Formula; Space group; System; Functional; Result
CoNiO2; R-3m, No. 166; -; LDA; "DOS within ~0.2 eV of EF 0.645 states/eV per atom; mean carrier speed at the Fermi energy 1.444 10⁵ m/s; spin polarization near EF -91.47 %; largest atomic spin magnetic moment 2.219 μ_B"
AlB3N3Sb; P3m1, No. 156; -; r2SCAN+rVV10; DOS within ~0.2 eV of EF 0.107 states/eV per atom
BiP6; C2/m, No. 12; [001] axis strained uniaxially by +1.5%; PBEsol; "DOS within ~0.2 eV of EF 0.406 states/eV per atom; E(ε) − E(0) 0.522 meV per atom; uniaxial stress (tension positive) 0.583 GPa"
Hf4CN3; Cmmm; -; rSCAN; DOS within ~0.2 eV of EF 0.231 states/eV per atom